PET-OMat-S (machine-learned potential) run on intermetallic Mg5Sn3 [No. 123] finished: heat of formation = -0.09 eV atom⁻¹
PET-OMat-S (machine-learned potential) run on CoPtPdCu [F-43m] finished: heat of formation = 0.00 eV atom⁻¹
HSE run on SbTeO [I4/mmm] (remark: doubtful: it includes the strain energy of another functional's geometry) finished: heat of formation = -0.45 eV atom⁻¹
HSE run on intermetallic K5AuBi2 [No. 166] finished: heat of formation = -0.46 eV atom⁻¹
MACE-MPA-0 (machine-learned potential) run on niobium tin sulfide Nb3SnS6 [No. 182] finished: heat of formation = -1.05 eV atom⁻¹
r²SCAN run on nickel palladium silicide NiPdSi2 [No. 99] finished: heat of formation = -0.38 eV atom⁻¹
LDA run on barium lead gallium oxide BaPbGa4O8 [No. 6] (remark: doubtful: it includes the strain energy of another functional's geometry) finished: heat of formation = -2.24 eV atom⁻¹
SG4 run on In2SnI4 [C2/m] finished: heat of formation = -0.51 eV atom⁻¹
GAM run on C5 Si3 Ta1 Ti1 [No. 156] finished: heat of formation = 0.24 eV atom⁻¹
GGA-PBEsol run on magnesium copper aluminum sulfide Mg2CuAlS4 [No. 121] finished: heat of formation = -1.12 eV atom⁻¹
GGA-PBEsol run on tin titanium chloride SnTiCl6 [No. 225] finished: heat of formation = -1.32 eV atom⁻¹
r²SCAN run on cesium indium tin fluoride CsInSnF6 [No. 149] finished: heat of formation = -2.64 eV atom⁻¹
r2SCAN+D3(BJ) run on C18H16N2S4 [No. 2] finished: heat of formation = -0.01 eV atom⁻¹
SevenNet-l3i5+D3(BJ) (machine-learned potential) run on gold silver fluoride AuAgF6 [No. 143] (remark: doubtful: it relaxed to a cell whose proportions differ from the given one's by over 8%) finished: heat of formation = -1.03 eV atom⁻¹
r²SCAN run on intermetallic Co6Rh [No. 12] finished: heat of formation = 0.00 eV atom⁻¹
rMS-RPBEl run on calcium copper arsenide CaCuAs [No. 189] finished: heat of formation = -0.70 eV atom⁻¹